Simulation summary

rev-vdW-DF2 gives the band of the antisymmetric N-C stretch of CH3 bonded to N (mixed with the rock of CH3 bonded to N; the lower in wavenumber of 2 such; one mode per cell) at the reacting site after the step O-H* + HfCp(NMe2)3 → O-Hf(NMe2)3* + CpH on α-cristobalite SiO2(101) surface with 4.9 single silanol groups per nm² (1.6 nm² surface cell) (remark: not checked against measurements; the product may have lower forms) an infrared intensity per cell for polarization perpendicular to the surface of 11 km/mol.